compound & case & method & remark & increase in infrared intensity per cell (equivalent single line of the same height) [km/mol] \\
\hline
otherwise H-covered Si(111) & gain peak (mostly the Si-H stretch of SiH bonded to three Si) in the infrared difference spectrum (after less before, reacting groups only, field normal to the surface, 20 cm-1 line width) of the step GeH4(g) → GeH3* + H* (at two neighbouring top atoms (bare Si and bare Si)), 1.2 nm² cell & r2SCAN+rVV10 & not checked against measurements; this method's intensities are noisy on Si and Ge, and weak ones by twofold or more; the product may have lower forms & 15 \\
α-cristobalite SiO2(101) with 4.9 single silanols per nm² & gain peak (mostly the symmetric C-H stretch of CH3 bonded to O) in the infrared difference spectrum (after less before, reacting groups only, field normal to the surface, 20 cm-1 line width) of the step O-H* + Hf(MeCp)2Me(OMe) → O-Hf(MeCp)2(OMe)* + CH4, 1.6 nm² cell & r2SCAN+rVV10 & not checked against measurements; the product may have lower forms & 23 \\